DFT results

tetragonal WSi2 (I4/mmm) by r2SCAN => average frequency weighted by the W partial VDOS 172 cm⁻¹, average frequency weighted by the Si partial VDOS 335 cm⁻¹
monoclinic AlNbO4 by r2SCAN => average frequency weighted by the Al partial VDOS 393 cm⁻¹, average frequency weighted by the Nb partial VDOS 280 cm⁻¹, average frequency weighted by the O partial VDOS 477 cm⁻¹